Relaxed structures from a DFT study of the reaction Ta-O-H* + ZnEt2 → Ta-O-ZnEt* + C2H6 (next cycle's ligand exchange; following O-H* + TaCl5 → O-TaCl4* + HCl and then O-TaCl4* + H2O → O-TaCl3(OH)* + HCl and then O-TaCl3(OH)* + H2O → O-TaCl2(OH)2* + HCl and then O-TaCl2(OH)2* + H2O → O-TaCl(OH)3* + HCl and then O-TaCl(OH)3* + H2O → O-Ta(OH)4* + HCl; the grafted Ta is bonded to one O and one OH of the surface) on α-cristobalite SiO2(101) with 4.9 single silanols per nm²

They can include metastable forms, forms that only their symmetry keeps from distorting, and reference structures, such as a clean host or a free molecule. Many lattices were held, and may come from another functional. Learned potentials proposed many of the starting structures, and made any amorphous part.

A slab (4 C, 29 H, 68 O, 32 Si, 1 Ta and 1 Zn atoms), relaxed in r2SCAN+rVV10 with the first 40 atoms held:
135
Lattice="12.8567 0 0 -2.0524 12.6918 0 0 0 27.5" pbc="T T F"
H 7.08 2.814 6
H 3.353 5.987 6
H -0.375 9.16 6
H 8.755 12.333 6
H 1.73 0.184 6.474
H 10.859 3.357 6.474
H 7.132 6.53 6.474
H 3.405 9.703 6.474
O 5.86 1.102 7.332
O 2.133 4.275 7.332
O 11.262 7.448 7.332
O 7.535 10.621 7.332
Si 6.589 2.542 7.355
Si 2.862 5.715 7.355
Si -0.866 8.888 7.355
Si 8.264 12.061 7.355
Si 2.254 0.295 7.843
O 9.267 0.518 7.773
Si 11.383 3.467 7.843
O 5.539 3.691 7.773
Si 7.656 6.64 7.843
O 1.812 6.864 7.773
Si 3.929 9.813 7.843
O 10.941 10.037 7.773
O 0 2.816 7.898
O 9.129 5.989 7.898
O 5.402 9.162 7.898
O 1.675 12.335 7.898
Si 5.232 0.017 8.345
O 2.383 1.84 8.29
Si 1.505 3.19 8.345
O 11.512 5.013 8.29
Si 10.634 6.363 8.345
O 7.785 8.186 8.29
Si 6.907 9.536 8.345
O 4.058 11.358 8.29
O 7.806 2.577 8.414
O 4.078 5.75 8.414
O 0.351 8.923 8.414
O 9.481 12.096 8.414
Si 1.646 8.065 8.847
Si 9.107 1.72 8.858
O 10.408 2.676 8.865
Si 5.376 4.89 8.852
O 6.678 5.849 8.867
O 2.956 9.014 8.869
Si 10.784 11.239 8.854
O -0.773 12.197 8.864
O 5.238 0.683 9.81
O 1.541 3.851 9.811
O 10.663 7.009 9.822
O 6.916 10.149 9.841
O 5.18 4.303 10.346
O 1.399 7.477 10.33
O 8.939 1.162 10.373
O 10.615 10.667 10.354
O 0.104 2.176 11.222
O 9.204 5.357 11.235
Si 4.587 0.44 11.263
Si 0.88 3.598 11.253
Si 10.002 6.769 11.269
O 5.467 8.555 11.35
Si 6.301 9.945 11.317
O 1.8 11.69 11.253
O 3.561 1.63 11.62
O -0.152 4.796 11.583
O 8.995 7.981 11.616
O 5.295 11.172 11.638
Si 1.928 7.673 11.843
Si 9.438 1.388 11.902
Si 5.665 4.499 11.878
Si -1.739 10.887 11.882
O 3.395 7.013 11.982
O 7.147 3.902 12.101
O -0.264 10.274 12.114
O 10.907 0.782 12.159
O 2.088 9.231 12.227
O -1.623 12.456 12.248
O 5.797 0.493 12.337
O 9.539 2.954 12.283
O 5.781 6.069 12.256
Si 12.465 1.145 12.379
O 2.039 3.643 12.374
Si 8.679 4.318 12.368
O 11.168 6.765 12.393
Si 4.912 7.422 12.351
O 7.481 9.958 12.415
Si 1.289 10.633 12.38
Si -0.371 5.9 12.746
Si 5.049 12.336 12.728
Si 3.332 2.752 12.78
O 4.635 3.721 12.849
O 0.904 6.904 12.842
Si 8.812 9.101 12.782
O 10.063 10.124 12.835
O 8.391 0.604 12.871
O -0.134 1.841 13.831
O 8.843 5.023 13.832
O 1.62 11.265 13.825
O 5.052 8.028 13.867
H 0.781 1.795 14.158
O 2.93 2.086 14.188
H 9.738 5.026 14.2
O -0.68 5.171 14.169
H 8.539 7.436 14.239
O 8.647 8.394 14.226
O 4.665 11.627 14.166
H -0.363 4.264 14.276
H -0.927 8.406 14.277
H 3.416 5.964 14.523
H 5 7.351 14.559
H 3.568 1.495 14.668
H 3.845 9.02 14.68
H 5.233 11.701 14.948
H -0.42 9.903 15.017
C -0.851 8.921 15.237
O 3.125 9.4 15.226
O 4.631 0.521 15.466
Ta 2.626 11.244 15.497
C 3.208 6.16 15.584
H 10.98 9.092 15.582
Zn 1.761 7.469 15.742
H 1.994 4.366 15.855
H 5.244 1.006 16.027
H 4.125 6.582 16.031
H 3.698 4.097 16.178
C -0.023 8.112 16.242
C 2.89 4.831 16.279
H -0.539 7.158 16.428
O 1.286 10.874 16.735
O 4.166 11.532 16.699
H 0.818 10.021 16.779
H -0.049 8.584 17.241
H 4.468 10.8 17.245
H 2.703 4.969 17.349

A slab (4 C, 29 H, 68 O, 32 Si, 1 Ta and 1 Zn atoms), relaxed in r2SCAN+rVV10 with the first 40 atoms held:
135
Lattice="12.8567 0 0 -2.0524 12.6918 0 0 0 27.5" pbc="T T F"
H 7.08 2.814 6
H 3.353 5.987 6
H -0.375 9.16 6
H 8.755 12.333 6
H 1.73 0.184 6.474
H 10.859 3.357 6.474
H 7.132 6.53 6.474
H 3.405 9.703 6.474
O 5.86 1.102 7.332
O 2.133 4.275 7.332
O 11.262 7.448 7.332
O 7.535 10.621 7.332
Si 6.589 2.542 7.355
Si 2.862 5.715 7.355
Si -0.866 8.888 7.355
Si 8.264 12.061 7.355
Si 2.254 0.294 7.843
O 9.266 0.518 7.774
Si 11.383 3.467 7.843
O 5.539 3.691 7.774
Si 7.656 6.64 7.843
O 1.812 6.864 7.774
Si 3.929 9.813 7.843
O 10.942 10.037 7.774
O 0 2.816 7.898
O 9.129 5.989 7.898
O 5.402 9.162 7.898
O 1.675 12.335 7.898
Si 5.232 0.017 8.345
O 2.383 1.84 8.29
Si 1.505 3.19 8.345
O 11.512 5.013 8.29
Si 10.634 6.363 8.345
O 7.785 8.186 8.29
Si 6.907 9.536 8.345
O 4.058 11.358 8.29
O 7.806 2.577 8.414
O 4.078 5.75 8.414
O 0.351 8.923 8.414
O 9.48 12.096 8.414
Si 1.652 8.065 8.846
Si 9.108 1.719 8.855
O 10.407 2.678 8.866
Si 5.377 4.89 8.854
O 6.679 5.849 8.865
O 2.954 9.022 8.867
Si 10.782 11.239 8.854
O -0.774 12.196 8.865
O 5.232 0.685 9.809
O 1.538 3.849 9.813
O 10.634 7.002 9.833
O 6.902 10.182 9.823
O 5.183 4.308 10.349
O 1.468 7.465 10.335
O 8.945 1.134 10.357
O 10.607 10.661 10.355
O 0.058 2.222 11.24
Si 4.561 0.489 11.26
Si 0.861 3.629 11.252
O 9.142 5.404 11.284
Si 9.963 6.798 11.285
O 5.454 8.567 11.309
Si 6.242 9.981 11.278
O 1.716 11.769 11.266
O 3.566 1.711 11.592
O -0.149 4.858 11.551
O 8.991 8.04 11.633
O 5.228 11.199 11.598
Si 9.426 1.389 11.886
Si 5.656 4.533 11.883
Si 1.942 7.735 11.857
Si -1.76 10.906 11.883
O 7.121 3.906 12.136
O 10.891 0.789 12.184
O 9.527 2.964 12.212
O 5.793 6.11 12.212
O 3.396 7.099 12.151
O 2.082 9.306 12.162
O -0.299 10.28 12.154
O -1.637 12.48 12.214
O 5.761 0.515 12.345
Si 12.449 1.165 12.386
O 2.004 3.672 12.389
Si 8.658 4.314 12.39
O 11.13 6.782 12.413
Si 4.945 7.467 12.388
O 7.424 10.027 12.378
Si 1.255 10.679 12.378
Si -0.375 5.951 12.72
Si 5.018 12.353 12.713
O 8.364 0.62 12.848
Si 3.319 2.802 12.779
O 0.859 7.002 12.821
Si 8.747 9.183 12.761
O 4.6 3.794 12.856
O 10.034 10.157 12.853
O -0.126 1.825 13.847
O 1.585 11.266 13.837
O 8.852 4.918 13.885
O 5.15 8.064 13.898
O 4.695 11.61 14.144
H 0.798 1.79 14.151
O 2.935 2.099 14.173
H 9.754 4.939 14.228
O -0.612 5.217 14.157
H 6.066 8.163 14.2
O 8.35 8.535 14.2
H -0.207 4.349 14.283
H 2.752 5.537 14.456
H 3.588 1.503 14.635
H 9.011 8.023 14.678
H 3.868 8.943 14.833
H 10.918 7.384 14.892
H 5.185 11.83 14.951
H -0.266 9.202 15.267
O 3.141 9.435 15.262
O 4.672 0.527 15.372
C 2.664 5.881 15.494
Ta 2.609 11.243 15.495
Zn 1.215 7.164 15.588
H 3.609 6.392 15.717
C 11.155 7.722 15.907
H 5.271 0.997 15.961
C -0.301 8.343 15.954
H 1.573 4.118 16.215
H 10.384 8.437 16.225
H 3.316 3.965 16.345
C 2.489 4.68 16.431
H 11.074 6.845 16.555
H 0.562 10.3 16.679
O 1.231 10.999 16.733
O 4.13 11.607 16.707
H -0.141 8.721 16.978
H 4.482 10.868 17.211
H 2.431 4.987 17.48

A slab (2 C, 23 H, 68 O, 32 Si, 1 Ta and 1 Zn atoms), relaxed in r2SCAN+rVV10 with the first 40 atoms held:
127
Lattice="12.8567 0 0 -2.0524 12.6918 0 0 0 27.5" pbc="T T F"
H 7.08 2.814 6
H 3.353 5.987 6
H -0.375 9.16 6
H 8.755 12.333 6
H 1.73 0.184 6.474
H 10.859 3.357 6.474
H 7.132 6.53 6.474
H 3.405 9.703 6.474
O 5.86 1.102 7.332
O 2.133 4.275 7.332
O 11.262 7.448 7.332
O 7.535 10.621 7.332
Si 6.589 2.542 7.355
Si 2.862 5.715 7.355
Si -0.866 8.888 7.355
Si 8.264 12.061 7.355
Si 2.254 0.295 7.843
O 9.267 0.518 7.773
Si 11.383 3.467 7.843
O 5.539 3.691 7.773
Si 7.656 6.64 7.843
O 1.812 6.864 7.773
Si 3.929 9.813 7.843
O 10.941 10.037 7.773
O 0 2.816 7.898
O 9.129 5.989 7.898
O 5.402 9.162 7.898
O 1.675 12.335 7.898
Si 5.232 0.017 8.345
O 2.383 1.84 8.29
Si 1.505 3.19 8.345
O 11.512 5.013 8.29
Si 10.634 6.363 8.345
O 7.785 8.186 8.29
Si 6.907 9.536 8.345
O 4.058 11.358 8.29
O 7.806 2.577 8.414
O 4.078 5.75 8.414
O 0.351 8.923 8.414
O 9.481 12.096 8.414
Si 1.651 8.065 8.847
Si 9.108 1.72 8.857
O 10.407 2.678 8.865
Si 5.378 4.89 8.85
O 6.678 5.851 8.866
O 2.955 9.019 8.868
Si 10.783 11.237 8.857
O -0.775 12.196 8.865
O 5.219 0.682 9.811
O 1.519 3.856 9.81
O 10.656 7.012 9.822
O 6.901 10.183 9.826
O 5.193 4.29 10.338
O 1.455 7.463 10.334
O 8.945 1.152 10.366
O 10.614 10.655 10.357
O 0.073 2.205 11.244
O 9.166 5.389 11.243
Si 4.559 0.476 11.268
Si 0.85 3.628 11.254
Si 9.975 6.793 11.263
O 5.46 8.575 11.314
Si 6.252 9.991 11.287
O 1.74 11.742 11.282
O 3.547 1.684 11.609
O -0.176 4.837 11.575
O 8.972 8.017 11.586
O 5.24 11.204 11.622
Si 9.423 1.398 11.899
Si 5.662 4.52 11.871
Si 1.923 7.707 11.861
Si -1.761 10.887 11.892
O 7.134 3.922 12.145
O 3.392 7.08 12.132
O 10.888 0.796 12.191
O 9.53 2.97 12.246
O 5.792 6.103 12.182
O 2.069 9.273 12.197
O -0.292 10.281 12.167
O -1.656 12.46 12.231
O 5.77 0.533 12.337
Si 12.449 1.156 12.393
O 2.012 3.685 12.371
Si 8.674 4.332 12.377
O 11.129 6.804 12.4
Si 4.941 7.455 12.356
O 7.436 10.018 12.388
Si 1.265 10.664 12.404
Si -0.399 5.943 12.739
Si 8.748 9.137 12.74
Si 5.015 12.362 12.733
Si 3.311 2.799 12.776
O 4.607 3.779 12.838
O 0.871 6.948 12.832
O 10.031 10.114 12.844
O 8.362 0.629 12.86
O 8.896 5.009 13.845
O -0.119 1.82 13.852
O 5.115 8.014 13.89
O 1.616 11.254 13.853
H 0.815 1.82 14.13
O 8.365 8.408 14.149
O 2.916 2.137 14.186
H 9.803 4.968 14.183
O -0.732 5.216 14.158
H 6.01 8.257 14.172
O 4.674 11.627 14.158
H -0.3 4.373 14.339
H 8.735 7.532 14.31
H 2.916 5.469 14.427
H 3.569 1.529 14.661
H 5.082 11.9 15.001
H 5.35 5.395 15.218
O 4.568 0.596 15.41
C 3.208 5.794 15.433
Zn 3.324 7.708 15.35
Ta 2.6 11.266 15.538
O 3.081 9.491 15.561
H 4.418 4.02 15.795
C 4.509 5.111 15.858
H 5.163 1.087 15.985
H 2.386 5.509 16.098
O 4.162 11.774 16.674
O 1.188 11.117 16.792
H 4.784 5.36 16.887
H 0.71 11.911 17.052
H 4.55 11.048 17.173

A slab (2 C, 23 H, 68 O, 32 Si, 1 Ta and 1 Zn atoms), relaxed in r2SCAN+rVV10 with the first 40 atoms held:
127
Lattice="12.8567 0 0 -2.0524 12.6918 0 0 0 27.5" pbc="T T F"
H 7.08 2.814 6
H 3.353 5.987 6
H -0.375 9.16 6
H 8.755 12.333 6
H 1.73 0.184 6.474
H 10.859 3.357 6.474
H 7.132 6.53 6.474
H 3.405 9.703 6.474
O 5.86 1.102 7.332
O 2.133 4.275 7.332
O 11.262 7.448 7.332
O 7.535 10.621 7.332
Si 6.589 2.542 7.355
Si 2.862 5.715 7.355
Si -0.866 8.888 7.355
Si 8.264 12.061 7.355
Si 2.254 0.295 7.843
O 9.267 0.518 7.773
Si 11.383 3.467 7.843
O 5.539 3.691 7.773
Si 7.656 6.64 7.843
O 1.812 6.864 7.773
Si 3.929 9.813 7.843
O 10.941 10.037 7.773
O 0 2.816 7.898
O 9.129 5.989 7.898
O 5.402 9.162 7.898
O 1.675 12.335 7.898
Si 5.232 0.017 8.345
O 2.383 1.84 8.29
Si 1.505 3.19 8.345
O 11.512 5.013 8.29
Si 10.634 6.363 8.345
O 7.785 8.186 8.29
Si 6.907 9.536 8.345
O 4.058 11.358 8.29
O 7.806 2.577 8.414
O 4.078 5.75 8.414
O 0.351 8.923 8.414
O 9.481 12.096 8.414
Si 1.65 8.065 8.847
Si 9.108 1.72 8.857
O 10.407 2.678 8.865
Si 5.378 4.889 8.85
O 6.677 5.851 8.866
O 2.955 9.019 8.868
Si 10.783 11.237 8.857
O -0.775 12.196 8.865
O 5.217 0.681 9.812
O 1.52 3.854 9.811
O 10.656 7.018 9.819
O 6.902 10.184 9.825
O 5.195 4.289 10.339
O 1.451 7.463 10.333
O 8.946 1.151 10.366
O 10.616 10.652 10.356
O 9.172 5.391 11.238
Si 4.561 0.479 11.272
O 0.08 2.208 11.254
Si 0.856 3.631 11.259
Si 9.975 6.798 11.258
O 5.461 8.578 11.312
Si 6.254 9.994 11.287
O 1.739 11.746 11.292
O 3.552 1.69 11.614
O -0.171 4.841 11.577
O 8.969 8.019 11.583
O 5.242 11.207 11.622
Si 9.428 1.398 11.898
Si 5.668 4.522 11.87
Si 1.925 7.707 11.858
Si -1.758 10.884 11.891
O 7.142 3.926 12.142
O 3.395 7.078 12.12
O 10.892 0.795 12.19
O 9.536 2.971 12.24
O 5.797 6.106 12.176
O 2.073 9.272 12.194
O -0.29 10.278 12.169
O -1.652 12.457 12.227
O 5.774 0.536 12.338
Si 4.942 7.455 12.349
Si 12.453 1.154 12.397
O 2.02 3.694 12.374
Si 8.682 4.334 12.372
O 11.131 6.814 12.392
O 7.436 10.019 12.389
Si 1.267 10.662 12.407
Si -0.401 5.951 12.735
Si 8.748 9.137 12.738
Si 5.018 12.365 12.734
Si 3.318 2.806 12.781
O 4.618 3.781 12.844
O 0.875 6.948 12.833
O 10.032 10.113 12.843
O 8.366 0.632 12.861
O 8.91 5.012 13.839
O -0.117 1.804 13.86
O 5.11 8.012 13.886
O 1.619 11.24 13.861
H 0.817 1.813 14.135
O 8.367 8.405 14.146
O 2.922 2.145 14.191
H 9.819 4.97 14.172
O -0.755 5.233 14.153
H 6.006 8.254 14.17
O 4.68 11.629 14.159
H 2.936 5.535 14.318
H 8.736 7.528 14.304
H -0.276 4.429 14.386
H 3.573 1.532 14.664
H 5.082 11.909 15.003
Zn 3.334 7.711 15.347
O 4.569 0.592 15.406
C 3.152 5.801 15.36
Ta 2.606 11.264 15.544
H 4.137 5.371 15.576
O 3.108 9.494 15.581
H 5.166 1.082 15.979
H 1.1 5.64 16.094
H 2.013 4.125 16.152
C 2.088 5.211 16.286
O 4.166 11.79 16.676
O 1.194 11.114 16.797
H 0.708 11.906 17.049
H 4.56 11.067 17.174
H 2.315 5.393 17.34

A slab (2 C, 23 H, 68 O, 32 Si, 1 Ta and 1 Zn atoms), relaxed in r2SCAN+rVV10 with the first 40 atoms held:
127
Lattice="12.8567 0 0 -2.0524 12.6918 0 0 0 27.5" pbc="T T F"
H 7.08 2.814 6
H 3.353 5.987 6
H -0.375 9.16 6
H 8.755 12.333 6
H 1.73 0.184 6.474
H 10.859 3.357 6.474
H 7.132 6.53 6.474
H 3.405 9.703 6.474
O 5.86 1.102 7.332
O 2.133 4.275 7.332
O 11.262 7.448 7.332
O 7.535 10.621 7.332
Si 6.589 2.542 7.355
Si 2.862 5.715 7.355
Si -0.866 8.888 7.355
Si 8.264 12.061 7.355
Si 2.254 0.295 7.843
O 9.267 0.518 7.773
Si 11.383 3.467 7.843
O 5.539 3.691 7.773
Si 7.656 6.64 7.843
O 1.812 6.864 7.773
Si 3.929 9.813 7.843
O 10.941 10.037 7.773
O 0 2.816 7.898
O 9.129 5.989 7.898
O 5.402 9.162 7.898
O 1.675 12.335 7.898
Si 5.232 0.017 8.345
O 2.383 1.84 8.29
Si 1.505 3.19 8.345
O 11.512 5.013 8.29
Si 10.634 6.363 8.345
O 7.785 8.186 8.29
Si 6.907 9.536 8.345
O 4.058 11.358 8.29
O 7.806 2.577 8.414
O 4.078 5.75 8.414
O 0.351 8.923 8.414
O 9.481 12.096 8.414
Si 1.65 8.066 8.846
Si 9.107 1.719 8.857
O 10.407 2.677 8.864
Si 5.378 4.89 8.85
O 6.677 5.851 8.865
O 2.956 9.018 8.868
Si 10.783 11.237 8.857
O -0.774 12.195 8.864
O 5.22 0.679 9.813
O 1.521 3.855 9.81
O 10.659 7.011 9.822
O 6.904 10.179 9.827
O 5.191 4.294 10.341
O 1.448 7.466 10.333
O 8.943 1.153 10.367
O 10.608 10.656 10.356
O 0.081 2.197 11.241
O 9.169 5.383 11.238
Si 4.566 0.471 11.272
Si 0.855 3.621 11.254
Si 9.978 6.787 11.262
O 5.463 8.571 11.315
Si 6.256 9.986 11.288
O 1.746 11.735 11.283
O 3.553 1.678 11.614
O -0.173 4.829 11.575
O 8.974 8.009 11.587
O 5.246 11.2 11.619
Si 9.424 1.396 11.9
Si 5.661 4.52 11.873
Si 1.919 7.706 11.859
Si 11.094 10.883 11.891
O 7.135 3.924 12.142
O 3.389 7.075 12.117
O 10.891 0.794 12.183
O 5.789 6.102 12.194
O 2.068 9.269 12.206
O -0.294 10.273 12.153
O -1.655 12.454 12.237
O 5.777 0.524 12.34
O 9.529 2.968 12.251
Si 12.451 1.153 12.392
O 2.019 3.682 12.369
Si 8.675 4.331 12.375
O 11.13 6.794 12.4
Si 4.934 7.452 12.352
O 7.438 10.007 12.391
Si 1.26 10.661 12.402
Si -0.397 5.933 12.739
Si 8.751 9.127 12.742
Si 5.022 12.352 12.738
Si 3.314 2.792 12.78
O 4.609 3.775 12.841
O 0.869 6.944 12.831
O 10.032 10.107 12.844
O 8.366 0.625 12.861
O -0.125 1.825 13.848
O 8.895 5.018 13.84
O 5.083 8.02 13.889
O 1.592 11.254 13.854
H 0.801 1.803 14.15
O 2.915 2.135 14.19
H 9.799 4.97 14.183
O -0.726 5.207 14.159
H 5.968 8.286 14.181
O 8.377 8.395 14.152
O 4.692 11.601 14.154
H -0.312 4.351 14.328
H 8.713 7.5 14.287
H 2.87 5.468 14.386
H 3.567 1.529 14.666
H 5.063 11.896 15.006
H 5.27 5.358 15.245
Zn 3.279 7.723 15.29
O 4.604 0.6 15.381
C 3.133 5.81 15.394
Ta 2.558 11.285 15.547
O 3.029 9.502 15.558
H 4.294 4.03 15.862
C 4.409 5.12 15.878
H 5.179 1.09 15.976
H 2.285 5.549 16.036
O 4.135 11.747 16.68
O 1.133 11.214 16.789
H 4.666 5.409 16.902
H 0.811 10.383 17.147
H 4.533 11.005 17.145

A slab (2 C, 23 H, 68 O, 32 Si, 1 Ta and 1 Zn atoms), relaxed in r2SCAN+rVV10 with the first 40 atoms held:
127
Lattice="12.8567 0 0 -2.0524 12.6918 0 0 0 27.5" pbc="T T F"
H 7.08 2.814 6
H 3.353 5.987 6
H -0.375 9.16 6
H 8.755 12.333 6
H 1.73 0.184 6.474
H 10.859 3.357 6.474
H 7.132 6.53 6.474
H 3.405 9.703 6.474
O 5.86 1.102 7.332
O 2.133 4.275 7.332
O 11.262 7.448 7.332
O 7.535 10.621 7.332
Si 6.589 2.542 7.355
Si 2.862 5.715 7.355
Si -0.866 8.888 7.355
Si 8.264 12.061 7.355
Si 2.254 0.294 7.843
O 9.266 0.518 7.774
Si 11.383 3.467 7.843
O 5.539 3.691 7.774
Si 7.656 6.64 7.843
O 1.812 6.864 7.774
Si 3.929 9.813 7.843
O 10.942 10.037 7.774
O 0 2.816 7.898
O 9.129 5.989 7.898
O 5.402 9.162 7.898
O 1.675 12.335 7.898
Si 5.232 0.017 8.345
O 2.383 1.84 8.29
Si 1.505 3.19 8.345
O 11.512 5.013 8.29
Si 10.634 6.363 8.345
O 7.785 8.186 8.29
Si 6.907 9.536 8.345
O 4.058 11.358 8.29
O 7.806 2.577 8.414
O 4.078 5.75 8.414
O 0.351 8.923 8.414
O 9.48 12.096 8.414
Si 9.11 1.722 8.851
O 10.409 2.68 8.865
Si 5.378 4.892 8.855
O 6.679 5.851 8.865
Si 1.65 8.063 8.852
O 2.953 9.021 8.866
Si 10.78 11.237 8.854
O -0.774 12.192 8.866
O 5.217 0.657 9.825
O 1.524 3.845 9.816
O 10.657 7.017 9.819
O 6.917 10.172 9.83
O 1.461 7.455 10.336
O 10.572 10.658 10.348
O 8.953 1.153 10.357
O 5.196 4.317 10.354
O 9.162 5.381 11.221
Si 4.545 0.466 11.281
O 0.094 2.184 11.253
Si 0.86 3.613 11.264
Si 9.969 6.786 11.253
O 5.429 8.561 11.284
Si 6.244 9.961 11.276
O 1.709 11.744 11.317
O 3.561 1.695 11.614
O -0.177 4.815 11.58
O 8.958 8.005 11.578
O 5.249 11.193 11.602
Si 9.437 1.404 11.884
Si 5.662 4.542 11.891
Si 1.918 7.699 11.872
Si 11.065 10.868 11.88
O -0.331 10.227 12.104
O 10.896 0.793 12.184
O 9.533 2.973 12.242
O 7.135 3.936 12.154
O 5.79 6.121 12.232
O 3.385 7.08 12.153
O 2.056 9.271 12.184
O -1.658 12.433 12.242
O 5.756 0.51 12.361
Si 12.459 1.139 12.4
O 2.015 3.674 12.389
Si 8.679 4.337 12.37
O 11.118 6.791 12.393
Si 4.926 7.472 12.378
O 7.401 9.977 12.41
Si 1.209 10.633 12.397
Si -0.409 5.93 12.735
Si 8.73 9.109 12.742
Si 5.025 12.362 12.694
O 8.365 0.629 12.822
Si 3.324 2.8 12.792
O 0.854 6.938 12.827
O 9.999 10.105 12.84
O 4.612 3.79 12.855
O 8.92 5.029 13.828
O -0.123 1.797 13.861
O 5.143 8.107 13.878
O 1.458 11.187 13.877
O 8.372 8.365 14.149
H 0.8 1.774 14.168
O 2.952 2.123 14.2
H 9.825 4.963 14.17
O -0.757 5.207 14.153
H 6.061 8.098 14.191
O 4.698 11.694 14.167
H -0.323 4.367 14.346
H 8.748 7.486 14.292
H 5.32 11.038 14.5
H 3.598 1.508 14.661
H 3.84 9.055 14.917
H 9.346 0.612 15.317
H 7.923 2.727 15.25
O 4.618 0.507 15.379
O 3.193 9.599 15.39
Ta 2.426 11.338 15.556
Zn 6.349 0.963 16.025
C 7.925 2.067 16.125
C 9.23 1.268 16.186
H 10.109 1.923 16.204
O 1.002 11.095 16.767
O 3.937 11.766 16.879
H 7.841 2.726 16.997
H 0.665 10.228 17.011
H 9.282 0.638 17.079
H 4.511 11.076 17.22

A slab (2 C, 23 H, 68 O, 32 Si, 1 Ta and 1 Zn atoms), relaxed in r2SCAN+rVV10 with the first 40 atoms held:
127
Lattice="12.8567 0 0 -2.0524 12.6918 0 0 0 27.5" pbc="T T F"
H 7.08 2.814 6
H 3.353 5.987 6
H -0.375 9.16 6
H 8.755 12.333 6
H 1.73 0.184 6.474
H 10.859 3.357 6.474
H 7.132 6.53 6.474
H 3.405 9.703 6.474
O 5.86 1.102 7.332
O 2.133 4.275 7.332
O 11.262 7.448 7.332
O 7.535 10.621 7.332
Si 6.589 2.542 7.355
Si 2.862 5.715 7.355
Si -0.866 8.888 7.355
Si 8.264 12.061 7.355
Si 2.254 0.295 7.843
O 9.267 0.518 7.773
Si 11.383 3.467 7.843
O 5.539 3.691 7.773
Si 7.656 6.64 7.843
O 1.812 6.864 7.773
Si 3.929 9.813 7.843
O 10.941 10.037 7.773
O 0 2.816 7.898
O 9.129 5.989 7.898
O 5.402 9.162 7.898
O 1.675 12.335 7.898
Si 5.232 0.017 8.345
O 2.383 1.84 8.29
Si 1.505 3.19 8.345
O 11.512 5.013 8.29
Si 10.634 6.363 8.345
O 7.785 8.186 8.29
Si 6.907 9.536 8.345
O 4.058 11.358 8.29
O 7.806 2.577 8.414
O 4.078 5.75 8.414
O 0.351 8.923 8.414
O 9.481 12.096 8.414
Si 9.107 1.719 8.852
O 10.407 2.678 8.865
Si 5.377 4.89 8.854
O 6.678 5.85 8.865
Si 1.649 8.063 8.851
O 2.954 9.018 8.867
Si 10.785 11.239 8.855
O -0.774 12.199 8.863
O 5.224 0.688 9.811
O 1.538 3.864 9.801
O 10.633 7.006 9.828
O 6.905 10.17 9.832
O 5.191 4.3 10.347
O 1.446 7.465 10.338
O 8.941 1.128 10.351
O 10.63 10.669 10.36
O 0.059 2.227 11.214
Si 0.848 3.643 11.233
Si 4.554 0.476 11.263
O 9.135 5.415 11.282
Si 9.961 6.808 11.279
O 5.44 8.563 11.31
Si 6.245 9.968 11.287
O 1.729 11.744 11.252
O -0.175 4.86 11.524
O 3.55 1.686 11.618
O 8.989 8.053 11.616
O 5.239 11.193 11.614
Si 9.426 1.392 11.877
Si 5.656 4.526 11.883
Si 1.913 7.702 11.87
Si -1.748 10.924 11.892
O 3.378 7.071 12.13
O 10.892 0.795 12.173
O 9.526 2.968 12.191
O 7.122 3.913 12.155
O 5.784 6.106 12.207
O 2.057 9.272 12.194
O -0.291 10.307 12.199
O -1.634 12.5 12.22
O 5.758 0.507 12.346
Si 12.447 1.183 12.371
O 2 3.694 12.358
Si 8.664 4.321 12.389
O 11.127 6.804 12.403
Si 4.921 7.452 12.372
O 7.412 10 12.406
Si 1.276 10.677 12.394
Si -0.406 5.929 12.719
Si 5.022 12.358 12.713
O 8.368 0.623 12.844
Si 3.297 2.811 12.773
O 4.594 3.785 12.85
O 0.854 6.946 12.841
Si 8.761 9.18 12.762
O 10.029 10.178 12.843
O -0.138 1.876 13.821
O 1.675 11.286 13.823
O 8.892 4.914 13.883
O 5.087 8.039 13.892
H 0.788 1.856 14.126
O -0.735 5.135 14.103
O 2.869 2.159 14.179
H -0.392 4.235 14.195
H 9.812 4.952 14.182
H 5.991 8.15 14.22
O 8.42 8.515 14.207
O 4.683 11.659 14.168
H 9.089 7.967 14.631
H 3.488 1.556 14.681
H -1.216 8.137 14.701
H 3.77 8.872 14.783
H 5.297 11.714 14.916
O 3.097 9.347 15.305
O 4.49 0.621 15.506
Ta 2.662 11.35 15.521
C 11.544 7.983 15.781
H 10.749 7.238 15.941
H 0.286 6.535 16.014
H 5.014 1.136 16.127
Zn 1.422 8.773 16.116
H 11.201 8.93 16.208
C 0 7.509 16.415
O 1.421 10.75 16.652
O 4.24 11.607 16.669
H -0.123 7.389 17.496
H 4.299 11.193 17.533
